Simulation summary

Cu3Tm3Sb4 (space group No. 220) was studied in G0W0 from r2SCAN, before the exciton (remark: 4f levels left out), where its calculated Eg (G0W0, no excitonic correction) equals 0.79 eV.
Y6Se2S3 (space group C2/m) was studied in r2SCAN, where its elongation of the Wulff polyhedron equals 1, its flatness of the minimum-surface-energy crystal shape equals 1.01, its area fraction of the dominant facet family in the Wulff shape equals 66 %, its surface energy weighted by Wulff facet area fractions equals 0.661 J/m2, its energy of formation for a particle 5 nanometres in size equals -1.818 eV per atom and its ECS sphericity equals 0.81.
Sn2CdAs2 (space group No. 166) was studied in HSE06 with spin-orbit coupling, where its calculated energy gap equals 0.00 eV.
Ru19Sr5P12 (space group No. 189) was studied in r2SCAN, where its volume equals 15.4 Å³ per atom.
Within G0W0 from r2SCAN, SnCa3Se4 (space group No. 166) (start: r²SCAN) is found to have a smallest vertical quasi-particle gap at the G₀W₀ level with an r²SCAN reference of 2.50 eV and a minimum direct gap minus fundamental gap from G0W0 on top of r2SCAN of 0.00 eV.
Within r2SCAN, WTaSi4(001) (space group No. 123) is found to have a surface energy of 2.44 J/m2.
Within r2SCAN, ordered MgTa0.0625Nb1.9375O6 (space group No. 1) is found to have a net spin moment of 0.00 Bohr magnetons per atom.
InSbSe (space group No. 11) was studied in HSE06, where its calculated smallest direct band-gap energy Eg,dir equals 1.39 eV.
Within r2SCAN+rVV10, LiNaTe (space group No. 62) is found to have an enthalpy of formation of -1.17 eV per atom.
In31LuSe32S16 (space group No. 8) was studied in HSEsol, where its net spin moment equals 0.00 Bohr magnetons per atom.
Al2Mg2S5 (space group No. 164) was studied in r2SCAN+rVV10, where its enthalpy of formation equals -1.45 eV per atom.
Within r2SCAN, the (10-1) surface of Sc5HfN6 (space group C2/m) is found to have a work function Φ of 2.36 eV.
Within r2SCAN, CuEuH3 (space group No. 221) is found to have a net spin moment of 1.39 Bohr magnetons per atom.
Within r2SCAN, GdTe2 (space group No. 129) (remark: the magnetic order is undecided) is found to have a net spin moment of 0.00 Bohr magnetons per atom.
Within r2SCAN+U, Ba2MnTiO5 (space group Ima2) is found to have a G of 54 GPa and a Young's modulus E of 135 GPa.
Cr11TaSi24 (space group No. 22) was studied in r2SCANh, where its volume equals 11.7 Å³ per atom.